First-principles data

compound; method; remark; thermochemical threshold energy at 0 K [eV]
gas-phase dissociative ionization e⁻ + Zr(allyl)Cl3 → Zr(allyl)Cl2 + Cl⁺ + 2 e⁻; ωB97M-V//ωB97X-D3(BJ); not checked against measurements; 17.41
dissociative electron capture by gaseous WF3Cl to give WF3⁻ and atomic chlorine; B2GP-PLYP-D3(BJ)//ωB97X-D3(BJ); "not checked against measurements; a ground state's spin is unsure"; 2.64